crystal	space group	system	functional	remark	result
SnGe7SSe7	Pm, #6	+1.5% uniaxial strain along [001], other dimensions held	rVV10	doubtful	average electron effective mass 0.32 m_0
CdZnO2	Cm	-	PBE	-	atomic volume 14.6 A^3/atom
ordered CdSe0.5Te0.5	P3m1, #156	-1.5% biaxial strain in the (11-20) plane	Stillinger-Weber (force field)	-	atomic volume 30.2 A^3/atom
NbMnPb	P-62m, #189	-	vdW-DF-cx	-	mean density of states in a window of roughly ±0.2 eV centred on EF 0.824 states/eV per atom; spin polarization near EF -17.16 %; maximum spin magnetic moment on a single atom 3.082 μ_B
CdZnSeTe	P3m1, #156	-0.5% biaxial strain in the (0001) plane	PET-OMat-S (machine-learned potential)	-	atomic volume 29.6 A^3/atom
In2Al2BAs5	Cm, #8	-1% biaxial strain in the (001) plane	HSE06@PBE	-	calculated band gap 1.07 eV
BaZn2CTe	P3m1, #156	-	PBE	-	E_form -0.04 eV atom⁻¹
CoNi2B3	C2/m, #12	at 6 GPa	r2SCAN	-	largest B–ligand distance in the first coordination shell 1.803 angstrom; volume change -1.964 %